At the ωB97M-V//r2SCAN+rVV10 level, the reaction O-H* + Hf(NMe2)4 → O-Hf(NMe2)3* + HNMe2 (Hf(NMe2)4 = tetrakis(dimethylamido)hafnium) at a full inhibitor layer of pinacolborane (bound by HBpin + H* → BC6H12O2* + H2; 3.3 per nm²) on amorphous HfO2 with 6.7 OH per nm² (1.19 nm² cell) (remark: not checked against measurements; from a constrained structure, not a true saddle; one patch of a glass that a learned potential made) shows a ΔE‡ relative to the separated reactants of 5.31 eV, a reaction barrier from the adsorbed state of 6.07 eV and a transition-state destabilization by the inhibitor (positive if raised), inhibited minus uninhibited surface at their respective best sites of 7.44 eV.

At the rev-vdW-DF2//r2SCAN+rVV10 level, the reaction MoF6 → MoF5* + F* at a full inhibitor layer of ethanol (bound by EtOH → C2H5O* + ½ H2; 6.7 per nm²) on bare W(110) slab (1.48 nm² cell) (remark: not checked against measurements; from a constrained structure, not a true saddle; the top may be a constrained point on the way into the layer) shows a ΔE‡ relative to the separated reactants of -0.56 eV and a transition-state destabilization by the inhibitor (positive if raised), inhibited minus uninhibited surface at their respective best sites of 2.05 eV.

At the r2SCAN+rVV10 level, the reaction [C4H9S]* + TiI4 → I* + [C4H9S]TiI3 at a full inhibitor layer of butanethiol (bound by BuSH → C4H9S* + ½ H2; 6.1 per nm²) on bare Cu(111) slab (1.48 nm² cell) (remark: not checked against measurements; a higher saddle may lie on the way; an inhibitor lifts off the surface, over an unknown barrier; includes a rearrangement of the surface; the top may be a constrained point on the way into the layer) shows a ΔE‡ relative to the separated reactants of 2.02 eV.

According to optB88-vdW//r2SCAN+rVV10, the reaction [C2H6N]* + Ru(acac)2(CO)2 → [C2H6N]Ru(acac)2(CO)* + CO (Ru(acac)2(CO)2 = bis(acetylacetonato)dicarbonylruthenium) at a full inhibitor layer of bis(dimethylamino)dimethylsilane (bound by SiMe2(NMe2)2 → SiC4H12N* + C2H6N*; 1.1 per nm²) on clean (100)-oriented TiN surface (1.78 nm² cell) (remark: not checked against measurements; a structure isn't fully relaxed; from a constrained structure, not a true saddle; the true top may be higher) has a ΔE‡ relative to the separated reactants of 1.25 eV and a reaction barrier from the adsorbed state of 2.47 eV.